Simulation summary

compound	space group	case	theory	remark	result
trigonal Mg2HgZn3Te6	P3m1	-	HSE	-	computed largest energy gap near the Fermi level 1.363 eV; computed energy of the lowest unoccupied state relative to the highest occupied state 1.363 eV
triclinic Hf2Nb2Ta3TiC8	P1	-	HSE	-	density of states within about 0.4 eV of the Fermi energy 0.248 states/eV per atom
trigonal SrMg2F6 (11-20) surface	P-31m	d_slab = 10.5 Å	HSE	-	conduction band minimum below the vacuum level 1.74 eV
Ge3SeTe2	P3m1	(11-20) surface, 10.2 Å film	GGA-PBEsol	-	conduction band minimum below the vacuum level 4.25 eV
MgCd4S3Se2	Cm	Bi substituting for Cd (next to 4 Se), 1 in 12	r2SCAN+rVV10	-	total magnetic moment per cell 1 μB; largest on-site spin moment 0.318 μB
monoclinic TiMo2S6	Cm	free-standing 2D crystal, 2-layer	rVV10	-	vacuum work function 6.17 eV
monoclinic Hf3WO8	P2	-	r²SCAN	-	unit-cell parameter a 4.837 angstrom; cell length b 5.744 angstrom; lattice constant c 5.214 angstrom
trigonal Y2Tl2SSe3	P3m1	neutral vacant yttrium site (Va_{Y}) (next to 6 Se), 32 atoms per supercell	HSE	-	computed largest energy gap near the Fermi level 1.250 eV; largest on-site spin moment 0.165 μB
hexagonal SrPdAg4	P-6m2	neutral oxygen in an interstitial position (O_{i}), 36 atoms per supercell	HSE03	doubtful	density of states within about 0.4 eV of the Fermi energy 0.224 states/eV per atom
tetragonal Ta4Co5 (100) surface	I4/mmm	d_slab = 4.0 Å	WC	doubtful: it includes the strain energy of another functional's geometry	surface energy 3.59 J m-2
monoclinic Li2BaSrBi2	C2/m	-	r²SCAN	-	computed band gap 0.90 eV
monoclinic Hf4Ti2Al3C3	C2/c	neutral vacant aluminum site (Va_{Al}) (site 2 of 2), 24-atom supercell, elemental reference states	AM05	doubtful: it includes the strain energy of another functional's geometry	ΔE_f 2.89 eV